First-principles data

Ti5NiN (space group P4/mmm); r²SCAN; magnetic moment per atom 0.0 μB/atom
Co2B (space group Cmcm); r²SCAN (remark: the magnetic order is undecided); magnetic moment per atom 0.9 μB/atom; vs expt.: Co2B (Al2Cu type, I4/mcm): saturation moment per atom = 0.507 μB (bulk magnetic measurements)
MgAg4Bi2 (space group P-3); r2SCAN+rVV10; magnetic moment per atom 0.0 μB/atom
Sc2HfSi (space group C2/m); r²SCAN (remark: the magnetic order is undecided); magnetic moment per atom 0.0 μB/atom
TbFeSi (space group I41md); r²SCAN (remark: 4f moments left out); magnetic moment per atom 0.0 μB/atom; vs expt.: TbFeSi (PbFCl type, P4/nmm): saturation moment per atom = 1.37 μB
AlPS4 (space group I222); r2SCAN+rVV10; magnetic moment per atom 0.0 μB/atom
ZrCoPd2 (space group Fm-3m); r²SCAN; magnetic moment per atom 0.0 μB/atom
Fe6InSn (space group P-6m2); r²SCAN; magnetic moment per atom 2.0 μB/atom
Fe2PdSn (space group F-43m); r²SCAN; magnetic moment per atom 1.4 μB/atom
NiMnTi2N4 (space group P2_1/m); r²SCAN; magnetic moment per atom 0.0 μB/atom
La2YCuO5 (space group P-3m1); r²SCAN; magnetic moment per atom 0.0 μB/atom
GaAlTe2 (space group Cmc2_1); r2SCANh; magnetic moment per atom 0.0 μB/atom
Ca4P2Te (space group I-42d); r2SCAN+rVV10; magnetic moment per atom 0.0 μB/atom
CuCo2O4 (space group P-1); r2SCAN+U; magnetic moment per atom 0.0 μB/atom
Rh2OS2 (space group P-3c1); r2SCAN+rVV10; magnetic moment per atom 0.0 μB/atom
La2MnIrN4 (space group P2_1/c); r²SCAN; magnetic moment per atom 0.0 μB/atom
Li2V3O5 (space group P42/m); r2SCAN+U; magnetic moment per atom 0.0 μB/atom
Sc2GeS5 (space group C2/m); r2SCAN+rVV10; magnetic moment per atom 0.0 μB/atom
AuTaSe (space group P2/m); r2SCAN+rVV10; magnetic moment per atom 0.0 μB/atom
Fe4In4Th8As3PO20 (space group P4mm); r²SCAN; magnetic moment per atom 0.0 μB/atom
Li7Mn9Rh7O32 (space group Cm); r2SCAN+U (remark: the magnetic order is undecided); magnetic moment per atom 0.5 μB/atom
GaSnF7 (space group R-3); r2SCAN+U+rVV10; magnetic moment per atom 0.0 μB/atom
PdGeAs2 (space group P-3m1); r2SCAN+rVV10; magnetic moment per atom 0.0 μB/atom
KCuMoS4 (space group I-4); r²SCAN; magnetic moment per atom 0.0 μB/atom